With LDA on r2SCAN+rVV10 geometries, we obtain for a free-standing Hf₀.₅Zr₀.₅O₂ slab (parent phase: polar orthorhombic Pca21, orientation: (001), cation layers: 6) (polar c axis, alternating Hf and Zr planes, 1 HF adsorbed on each surface per 26 Å² cell, surfaces labeled by the as-cut polarization) (remark: not checked against measurements; the film left that phase as it relaxed, and what it became depends on the search) an excess energy per surface area (mean of both faces, relative to the crystal and free HF at 0 K) of 0.099 J/m² and an energy relative to the bulk monoclinic (P21/c) phase and free HF at 0 K of 71.0 meV per cation.